First-principles data

Within PBEsol, a (001)-oriented surface of Rh6VTi5 (space group Immm) (6.0 Å film) is found to have a work function of 4.4 eV.
Within PBEsol, Sb4Te4Se3S (space group P1) is found to have a mean bond length at the S site for 3-fold coordination of 2.676 angstrom.
Within r2SCAN+D3(BJ), a 2D sheet of Ga2TeS (space group C2/m) (2 layers) is found to have an electron effective mass of 0.24 mₑ.
Within HSE03, neutral antisite cobalt on the nickel sublattice in NiCoTi2Si2 (space group Pmc21) (24-atom cell) (remark: doubtful: the average over energy may be far from the value at the Fermi level itself, and can even change the other way) is found to have a N(E) within ~0.4 eV of EF of 0.556 states/eV per atom.
Substitutional hafnium on the uranium site in USi3 (space group Pm-3m) (25% Hf) was studied in PBEsol, where its N(E) within ~0.4 eV of EF equals 0.719 states/eV per atom.
A (100)-oriented surface of Al3Ni3Co (space group Imm2) (4.0 Å film) was studied in HSE06 (remark: doubtful: it includes the strain energy of another functional's geometry), where its surface energy σ equals 1.9 J/m².
Substitutional sulfur on the oxygen site in ReOCl4 (space group I4) (1 in 5) was studied in GW (G₀W₀@r2SCAN), where its calculated maximum bandgap in the neighbourhood of the Fermi energy equals 2.121 eV and its calculated energy of the lowest unoccupied state relative to the highest occupied state equals 2.121 eV.
Within HISS, a (010)-oriented surface of YHOS (space group P21/m) (3.9 Å film) is found to have a calculated minimum direct band gap of 4.772 eV.
CePt2 (space group Fd-3m) was studied in r2SCAN+SOC, where its N(E) within ~0.4 eV of EF equals 0.932 states/eV per atom, its max. atomic spin moment ms equals 0.948 μB and its maximum absolute local orbital moment equals 0.192 μB.
MnCrV4 (space group P4/mmm) was studied in PET-OMat-S (machine-learned potential), where its atomic volume equals 13 A^3/atom.
A (10-11)-oriented surface of Mg2CaP2O8 (space group P-3) (3.8 Å film) was studied in r2SCAN, where its surface energy σ equals 0.6 J/m².
Within r2SCAN, substitutional cadmium on the silver site in ZnAgRbSe2 (space group C2/m) (1 in 6) is found to have an a-axis length of 5.983 angstrom, a cell parameter along the b axis of 14.06 angstrom, a unit cell dimension c of 6.793 angstrom, a mean dopant-site bond length (CN = 2) of 2.775 angstrom and a per-atom volume change ΔV/V0 of 2.030 %.
Within PET-OMat-S (machine-learned potential), ZnRuSrP (space group P4/nmm) is found to have an E_form of -0.6 eV/atom.
A (010)-oriented surface of In2Ni (space group Fddd) (7.0 Å film) was studied in HSE06, where its work function equals 4.2 eV.
A 2D sheet of In2Te3 (space group C2/m) (2 layers) was studied in HISS, where its EA equals 3.9 eV.
Fe substituting for Pt (site 1 of 3) in Pt5Ag3 (space group Cm) (1 in 20) was studied in r2SCAN, where its N(E) within ~0.4 eV of EF equals 0.680 states/eV per atom, its spin polarization near the Fermi level equals -4.74 %, its net spin magnetisation per cell equals 4.172 μB and its max. atomic spin moment ms equals 3.541 μB.
Within r2SCAN+D3(BJ), substitutional bismuth on the tellurium site (site 2 of 7) in Zn3Hg2Cd2Te7 (space group Cm) (1 in 21) (remark: doubtful: it includes the strain energy of another functional's geometry) is found to have a substitution energy E_sub of 1.9 eV.
Substitutional chlorine on the phosphorus site (site 3 of 8) in Mo2NbTaP4 (space group P3m1) (12.5% Cl) was studied in r2SCAN, where its N(E) within ~0.4 eV of EF equals 0.439 states/eV per atom.
Within r2SCAN+SOC, Co substituting for Pd in B19 TiPd (space group Pmma) (6.25% Co) is found to have a N(E) within ~0.4 eV of EF of 1.060 states/eV per atom.
A (110)-oriented surface of Al3CuRu2 (space group P4/mmm) (8.6 Å film) was studied in PBEsol, where its N(E) within ~0.2 eV of EF equals 0.546 states/eV per atom.
Within PBEsol, AlIrZrMg (space group F-43m) is found to have a bulk modulus B of 151 GPa.
Within HSE06, substitutional arsenic on the nitrogen site (site 1 of 4) in ZrHf4CN4 (space group I4mm) (1 in 20) (remark: doubtful: it includes the strain energy of another functional's geometry) is found to have a substitution energy E_sub of 4.8 eV.
A (0001)-oriented surface of CoMgO3 (space group R-3) (9.0 Å film) was studied in HSE06 (remark: doubtful: it includes the strain energy of another functional's geometry), where its surface energy σ equals 0.8 J/m².
Within r2SCAN, a (001)-oriented surface of Zn2Ta3N (space group P4132) (5.2 Å film) (remark: doubtful: the gap is so narrow that the bands may be crossed or inverted) is found to have a calculated E_gap of 0.0 eV.
Within r2SCAN+D3(BJ), a neutral In vacancy (10-fold site) in CaPd2In7 (space group I4/mmm) (30-atom cell) is found to have a N(E) within ~0.4 eV of EF of 0.398 states/eV per atom.
Within r2SCAN+D3(BJ), a neutral hafnium interstitial in Hf5S6Se2Te2 (space group Cm) (30-atom cell, from the pure elements) is found to have a formation energy of -0.7 eV.
AlLiK2P2 (space group Ibam) was studied in r2SCAN, where its orientationally averaged effective hole mass (harmonic average) equals 1.706 mₑ.
Within HSE06, the (10-10) surface of Y3PtPd2Sn3 (space group P-62m) (19.3 Å film) is found to have a work function of 3.1 eV.
A (100)-oriented surface of NaO2Cl (space group C2/c) (5.8 Å film) was studied in r2SCAN+rVV10, where its calculated minimum direct band gap equals 3.527 eV.
Within HSE06, a neutral As vacancy (site 3 of 7) in Ga4Al4As7Sb (space group Cm) (32-atom cell, from the pure elements) (remark: doubtful: it includes the strain energy of another functional's geometry) is found to have a formation energy of 4.1 eV.
Substitutional nitrogen on the carbon site (site 1 of 4) in SnSi7C8 (space group C2) (1 in 24) was studied in r2SCAN+D3(BJ)-ATM (remark: doubtful: the cell isn't fully relaxed), where its substitution energy E_sub equals -0.2 eV.
ZnCd4SSe4 (space group R3m) was studied in r2SCAN+D3(BJ) (remark: doubtful: it includes the strain energy of another functional's geometry), where its E_form equals -0.8 eV/atom.